Simulation summary

CoZnSn [Ama2] | r2SCAN+rVV10 | N(E) within ~0.2 eV of EF: 0.518 states/eV per atom
Sc₄Y(110) surface [I4/m], 15.5 Å thick film | LDA | N(E) within ~0.2 eV of EF: 2.041 states/eV per atom
Sn₂Ca(112̄0) surface [R3̄m], 6.6 Å thick film | r2SCAN | N(E) within ~0.2 eV of EF: 0.847 states/eV per atom
Pt8Ag [P-31m], (10-10) surface, 8.3 Å film | r2SCAN | N(E) within ~0.2 eV of EF: 1.605 states/eV per atom
Al₄PtSi(101̄0) surface [R3̄m], 3.7 Å thick film | r2SCAN | N(E) within ~0.2 eV of EF: 0.361 states/eV per atom
AlPt₈(100) surface [I4/mmm], 16.5 Å thick film | SG4 | N(E) within ~0.2 eV of EF: 1.078 states/eV per atom
Pt₂CoW(100) surface [I4/mmm], 7.5 Å thick film | BEEF-vdW | N(E) within ~0.2 eV of EF: 0.989 states/eV per atom | spin polarisation near the Fermi level: -39.53 % | maximum local spin moment: 1.617 μB
BaSr2Zn [P4mm] | r2SCAN+SOC | N(E) within ~0.2 eV of EF: 1.042 states/eV per atom
Ir₂Si(001) surface [Pnma], 11.5 Å thick film | r2SCAN+SOC | N(E) within ~0.2 eV of EF: 0.600 states/eV per atom
BaPtZn3 [Cmc21], (010) surface, 6.0 Å film | vdW-DF-C09 | N(E) within ~0.2 eV of EF: 0.627 states/eV per atom
Y4Ga2O [I4/mmm], (100) surface, 11.2 Å film | LDA | N(E) within ~0.2 eV of EF: 0.752 states/eV per atom
Co₂CaP₂, (100) film, thickness: approx. 8 Å, indexing: ordered cell, substitution: Sr for outermost Ca | HSE06 | N(E) within ~0.2 eV of EF: 0.465 states/eV per atom
Mg₂BaLi₂Si₂(101̄0) surface [R3̄m], 3.9 Å thick film | BLYP | N(E) within ~0.2 eV of EF: 0.267 states/eV per atom
PtRh₂Ir(112̄0) surface [R3̄m], 5.4 Å thick film | vdW-DF-cx | N(E) within ~0.2 eV of EF: 1.948 states/eV per atom
AlAu₅(101̄0) surface [P6̄2m], 17.2 Å thick film | PBEsol | N(E) within ~0.2 eV of EF: 0.357 states/eV per atom
Pd5Zn6 [C2/m], (010) surface, 12.8 Å film | PBEsol | N(E) within ~0.2 eV of EF: 0.308 states/eV per atom
VHf₂N₃ [P3̄m1] | HSE12+SOC (remark: doubtful) | N(E) within ~0.2 eV of EF: 0.342 states/eV per atom
Rh4Pt5Zn [P4/mmm], (101) surface, 5.4 Å film | HISS | N(E) within ~0.2 eV of EF: 0.700 states/eV per atom
Ir₂Ca₃Ge₄(010) surface [C2/m], 8.6 Å thick film | optB88-vdW | N(E) within ~0.2 eV of EF: 0.439 states/eV per atom
Ga₃ZnY₂(112̄0) surface [P3m1], 8.7 Å thick film | BEEF-vdW | N(E) within ~0.2 eV of EF: 0.517 states/eV per atom
Ni₂Hf₃Si₄(110) surface [C2/m], 10.7 Å thick film | HSE06 | N(E) within ~0.2 eV of EF: 0.243 states/eV per atom
In₃Sb₂(101̄0) surface [P3̄m1], 8.5 Å thick film | r2SCAN | N(E) within ~0.2 eV of EF: 0.384 states/eV per atom
InAu₂Mg₄(101̄1) surface [R3̄m], 11.9 Å thick film | HISS | N(E) within ~0.2 eV of EF: 0.376 states/eV per atom
Pt₅Ru₃(110) surface [P4/mmm], 9.6 Å thick film | vdW-DF2 (remark: doubtful) | N(E) within ~0.2 eV of EF: 1.416 states/eV per atom
RuMnNbTi(110) surface [P4mm], 6.4 Å thick film | PBEsol | N(E) within ~0.2 eV of EF: 0.984 states/eV per atom | spin polarisation near the Fermi level: -42.01 % | maximum local spin moment: 1.671 μB
IrSr₂N₂(001) surface [I4/mmm], 6.2 Å thick film | r2SCAN+SOC | N(E) within ~0.2 eV of EF: 0.892 states/eV per atom
Al₃NiSc₃Si₂(101̄0) surface [P6̄2m], 5.7 Å thick film | vdW-DF2 | N(E) within ~0.2 eV of EF: 0.437 states/eV per atom
NiMgSi [P4/nmm] | MVS | N(E) within ~0.2 eV of EF: 0.500 states/eV per atom
TiTa2NbMo4 [R-3m], (11-20) surface, 4.5 Å film | HSE12 | N(E) within ~0.2 eV of EF: 0.874 states/eV per atom
Zr₆GeBi₂ [P6̄2m] | HISS | N(E) within ~0.2 eV of EF: 0.276 states/eV per atom
Rh₄FeSi₂(101̄1) surface [R3̄m], 3.5 Å thick film | PBEsol | N(E) within ~0.2 eV of EF: 0.743 states/eV per atom | maximum local spin moment: 3.087 μB
Hf₄O [Fdd2] | SOGGA | N(E) within ~0.2 eV of EF: 0.539 states/eV per atom